- potassium tetrafluoroaurate (I4/mcm, no. 140), neutral F-site vacancy, 24-atom cell: PBE+D3(BJ) net spin magnetisation per cell 1 μB, maximum local spin moment 0.571 μB
- Ge3Si3N8 (R-3m), Ga substituting for Ge, 1 in 6: GGA-PBE a-axis length 5.696 Å, lattice parameter c 14.03 Å, average bond length at the dopant site (6 nearest neighbors) 2.038 Å, relative change in mean atomic volume 0.460 %
- Ni5Te8 (P-3m1, no. 164): PET-OMat-S (machine-learned potential) B0 60 GPa
- HfZrTi2Si8 (Cm, no. 8), Nb-on-Ti substitution, 1 in 4: GGA-PBEsol density of states N(E) averaged over approximately EF ± 0.4 eV 0.327 states/eV per atom